Calculated properties

When NbS2Cl2 (C2/m) is calculated with r²SCAN+rVV10, the net spin moment is 0.0 μB per atom.
When Sr2Pb (Fm-3m) is calculated with r2SCAN, the density ρ is 4.85 g/cm³, the E_hull (compound itself excluded from the hull) is 22 meV atom⁻¹ and the E_coh is 2.83 eV/atom.
We ran r2SCAN on ThFeCo4 (P-6m2) and found that its site magnetic moment (max.) is 2.78 μB, its saturation magnetisation μ_0M_s is 1.12 T, its magnitude of the spin polarisation of the Fermi-level density of states is 79 % and its energy change from FM to the most stable non-FM ordering is 35 meV per magnetic atom.
When TiSrSiO5 (C2/c, no. 15) is calculated with r2SCAN, the density ρ is 4.15 g/cm³, the E_hull (compound itself excluded from the hull) is 4 meV atom⁻¹ and the E_coh is 6.47 eV/atom.